DFT results

We ran r2SCAN meta-GGA on PdIrLaSi2 in I-4m2, #119 and found that its reflectance (λ = 450 nm) is 37 %, its reflectance (λ = 550 nm) is 51 %, its reflectance (λ = 633 nm) is 51 % and its reflectance (λ = 650 nm) is 50 %.